Crystal & Space group & Theory & Result \\
\hline
WRb$_2$As$_2$O$_9$ & P-1 & r2SCAN & V$_{zz}$(W) -19.0 ×10²¹ V/m²; asymmetry parameter of the electric field gradient at W 0.89 \\
MgHf5N6 & C2/m & r2SCAN & V$_{zz}$(Mg) -0.15 ×10²¹ V/m²; asymmetry parameter of the electric field gradient at Mg 0.21; magnitude of the Mg quadrupole coupling constant 0.738 MHz; maximum magnesium nuclear quadrupole resonance (NQR) frequency 0.220 MHz \\
Al$_2$AgV & P4/mmm & r2SCAN & V$_{zz}$(Al) 0.17 ×10²¹ V/m²; asymmetry parameter of the electric field gradient at Al 0.00; magnitude of the Al quadrupole coupling constant 0.612 MHz; maximum aluminum nuclear quadrupole resonance (NQR) frequency 0.184 MHz \\
RhTa$_2$Zr$_2$ & I4/mmm & r2SCAN & V$_{zz}$(Zr) -1.43 ×10²¹ V/m²; asymmetry parameter of the electric field gradient at Zr 0.00; magnitude of the Zr quadrupole coupling constant 6.10 MHz; maximum zirconium nuclear quadrupole resonance (NQR) frequency 1.83 MHz; V$_{zz}$(Ta) 20.6 ×10²¹ V/m²; asymmetry parameter of the electric field gradient at Ta 0.00 \\
Ni$_2$SrTl$_3$F$_9$ & P-3m1 & r2SCAN+U & V$_{zz}$(Sr) -6.26 ×10²¹ V/m²; asymmetry parameter of the electric field gradient at Sr 0.00; magnitude of the Sr quadrupole coupling constant 46.2 MHz; maximum strontium nuclear quadrupole resonance (NQR) frequency 7.70 MHz; V$_{zz}$(Ni) 0.16 ×10²¹ V/m²; asymmetry parameter of the electric field gradient at Ni 0.00 \\
Sc$_8$GeP$_3$Se$_4$ & R-3m & r2SCAN & V$_{zz}$(Ge) -0.10 ×10²¹ V/m²; asymmetry parameter of the electric field gradient at Ge 0.00; magnitude of the Ge quadrupole coupling constant 0.459 MHz; maximum germanium nuclear quadrupole resonance (NQR) frequency 0.077 MHz; V$_{zz}$(P) 0.17 ×10²¹ V/m²; asymmetry parameter of the electric field gradient at P 0.60 \\
La6Ag2Au & P-3m1 & r2SCAN & V$_{zz}$(Ag) 3.18 ×10²¹ V/m²; asymmetry parameter of the electric field gradient at Ag 0.00 \\
GeAsTe3 & P21/m & r2SCAN+rVV10 & V$_{zz}$(Ge) 1.09 ×10²¹ V/m²; asymmetry parameter of the electric field gradient at Ge 0.70; magnitude of the Ge quadrupole coupling constant 5.17 MHz; maximum germanium nuclear quadrupole resonance (NQR) frequency 0.827 MHz; V$_{zz}$(As) 3.23 ×10²¹ V/m²; asymmetry parameter of the electric field gradient at As 0.47 \\
VScCsI$_6$ & P312 & r2SCAN+U+rVV10 & V$_{zz}$(I) -20.6 ×10²¹ V/m²; asymmetry parameter of the electric field gradient at I 0.27; magnitude of the I quadrupole coupling constant 343 MHz; maximum iodine nuclear quadrupole resonance (NQR) frequency 101 MHz \\
Ba4Sm4Zn3PtO15 & P63mc & r2SCAN & V$_{zz}$(Zn) 9.94 ×10²¹ V/m²; asymmetry parameter of the electric field gradient at Zn 0.04; magnitude of the Zn quadrupole coupling constant 29.3 MHz; maximum zinc nuclear quadrupole resonance (NQR) frequency 8.79 MHz \\
Zr$_3$MnSe$_6$ & R-3 & r2SCAN & V$_{zz}$(Mn) -3.25 ×10²¹ V/m²; asymmetry parameter of the electric field gradient at Mn 0.08; magnitude of the Mn quadrupole coupling constant 25.9 MHz; maximum manganese nuclear quadrupole resonance (NQR) frequency 7.76 MHz; V$_{zz}$(Se) 5.57 ×10²¹ V/m²; asymmetry parameter of the electric field gradient at Se 0.47 \\
InAg$_5$La$_6$ & Cmmm & r2SCAN & V$_{zz}$(In) -3.22 ×10²¹ V/m²; asymmetry parameter of the electric field gradient at In 0.58; magnitude of the In quadrupole coupling constant 60.1 MHz; maximum indium nuclear quadrupole resonance (NQR) frequency 9.74 MHz \\